Computed values

Task: estimate the r²SCAN result for a (20-1) slab of Sb5Se (Cm).
Answer: surface energy 0.16 J/m²

Task: estimate the r²SCAN result for the (112) surface of SrGa2B2O7 (Cmcm).
Answer: surface energy 1.02 J/m²

Task: estimate the r²SCAN result for the (111) surface of TiMo7 (Im-3m).
Answer: surface energy 3.23 J/m²

Task: estimate the r²SCAN+U+rVV10 result for a (001) slab of CaMnO3 (calcium manganite) (Pnma).
Answer: surface energy 1.64 J/m²

Task: estimate the r²SCAN result for a (010) slab of TiV2Cr (Immm).
Answer: surface energy 2.33 J/m²

Q: What does r²SCAN give for a (11-1) slab of MgIrO4 (P2/c)?
A: The surface energy is 1.00 J/m².

Q: What does DFT-LDA give for a (001) slab of Li3Sr3Ni4N4 (Immm) (non-spin-polarized)?
A: The surface energy is 0.79 J/m².

Q: What does r²SCAN give for a (011) slab of Ca4Cu3Mn2O4S4 (Ibam)?
A: The surface energy is 0.90 J/m².

Task: estimate the r²SCAN+rVV10 result for the (210) surface of SrPtSi (P213).
Answer: surface energy 1.33 J/m²

Task: estimate the r²SCAN result for a (01-12) slab of SrLaTa2O3N3 (R32).
Answer: surface energy 1.45 J/m²

Q: What does r²SCAN give for the (100) surface of La5AlTe4 (I4/m)?
A: The surface energy is 0.64 J/m².

Task: estimate the GGA-PBEsol result for a (110) slab of VIrBe4 (F-43m).
Answer: surface energy 2.98 J/m²

Q: What does r²SCAN give for the (010) surface of Mg2Ag5 (C2/c)?
A: The surface energy is 0.92 J/m².

Q: What does r²SCAN give for the (20-21) surface of ThSi2 (P6/mmm)?
A: The surface energy is 1.03 J/m².

Q: What does r²SCAN+rVV10 give for a (010) slab of MgHg2Te3 (Cc)?
A: The surface energy is 0.31 J/m².

Task: estimate the r²SCAN result for a (10-1) slab of YHf5N6 (C2/m).
Answer: surface energy 1.56 J/m²

Task: estimate the r²SCAN result for a (103) slab of Fe3CoAl4 (P4/mmm).
Answer: surface energy 2.24 J/m²

Q: What does r²SCAN give for a (001) slab of SrGa4O7 (C2/c)?
A: The surface energy is 1.16 J/m².

Task: estimate the r²SCAN+rVV10 result for a (101) slab of CsCOF3 (cesium trifluoromethoxide) (P2_1/c).
Answer: surface energy 0.20 J/m²

Task: estimate the r²SCAN+U result for a (010) slab of LiCo(PO4)(OH) (P-1) (non-spin-polarized).
Answer: surface energy 1.07 J/m²

Task: estimate the r²SCAN+rVV10 result for the (30-31) surface of Sc7P3 (P63mc).
Answer: surface energy 1.55 J/m²

Task: estimate the r²SCAN result for the (011) surface of RbNa2NbO4 (P21/m) (remark: perhaps lowered by a distortion).
Answer: surface energy 0.35 J/m²

Task: estimate the r²SCAN+rVV10 result for a (021) slab of ordered Sc0.125Al0.875N (Cm).
Answer: surface energy 2.32 J/m²

Q: What does r²SCAN+rVV10 give for a (211) slab of B2 terbium bismuthide?
A: The surface energy is 0.70 J/m².